CCSD(T) with measured sublimation enthalpies gives the reaction Ru(acac)2(CO)2(g) + 6 HCOOH(g) → Ru(s) + 18 CO(g) + 13 H2(g) (acac: acetylacetonate) a ΔH_rxn(298 K) of 13.79 eV.
ωB97M(2) with measured sublimation enthalpies predicts that the reaction MoHCp(CO)3(g) → Mo(s) + 1/2 C2H4(g) + 2 C2H2(g) + 3 CO(g) (remark: the same calculation in ωB97M-V missed its lab check) has a ΔH_rxn(298 K) of 5.49 eV.
ωB97M(2) with measured sublimation enthalpies predicts that the reaction Rh(acac)(cod)(g) + 25/2 H2(g) → Rh(s) + 2 CO(g) + 11 CH4(g) (acac: acetylacetonate, cod: 1,5-cyclooctadiene) (remark: the same calculation in ωB97M-V missed its lab check) has a ΔH_rxn(298 K) of -8.19 eV.